Computed values

Task: estimate the DD-PBE0 on HSE06 geometries result for the C-C pair (C_O–C_O) in monoclinic ZrO₂ (charge +1, spin 1/2, on the O site with 3 Zr at a mean 2.09 Å and the O site with 3 Zr at a mean 2.09 Å, about C1 symmetry, nucleus: Zr with 6 O at 2.04 to 2.29 Å and 1 C at 2.36 Å, 3.27 Å from the atom with the most spin) (remark: hardly checked against measurements for such a metal; much of the isotropic part may be the PAW potential's error; the isotropic part is numerically unsure by about 3 MHz; the orbital term is left out, and may be large; the isotropic part lacks core polarization).
Answer: isotropic ⁹¹Zr HFCC -22.9 MHz